the gas-phase ion-pair formation e⁻ + IrCp(CO)(py) → IrCp(CO)⁻ + pyridine⁺ + e⁻ (py: pyridine) was studied in ωB97M-V//ωB97X-D3(BJ) (remark: not checked against measurements), where its 0 K thermochemical limit for the reaction equals 9.38 eV.
Within CCSD(T)//ωB97X-D3(BJ), the gas-phase dissociative electron attachment e⁻ + AlCl(NMe2) → Al(NMe2) + Cl⁻ (remark: not checked against measurements) is found to have a 0 K thermochemical limit for the reaction of -0.23 eV.
the gas-phase dissociative electron attachment e⁻ + n-C4H10 → nPr + CH3⁻ (parent molecule: butane) was studied in ωB97M-V//ωB97X-D3(BJ) (remark: not checked against measurements), where its 0 K thermochemical limit for the reaction equals 3.72 eV.
Within CCSD(T)//ωB97X-D3(BJ), the gas-phase dissociative ionization e⁻ + GaMe2 → GaMe⁺ + CH3 + 2 e⁻ (remark: not checked against measurements) is found to have a 0 K thermochemical limit for the reaction of 9.24 eV.